{"compound": "InGaZnO4 (amorphous, low density, 5.24 g/cm³)", "system": "O atom (bonded to 2 In and 2 Zn; 2.70 Å from the defect) at interstitial H (charge -1; as H on metal; nearest metals Zn at 1.6 Å, Zn at 1.7 Å, Ga at 3.0 Å, In at 3.1 Å and Zn at 3.1 Å)", "method": "LAK on r2SCAN geometries", "remark": "such values missed their lab check; a learned potential made the glass; usually not the lowest form at this charge; includes a lasting rearrangement of the glass", "oxygen-17 quadrupolar coupling C_Q [MHz]": -1.47}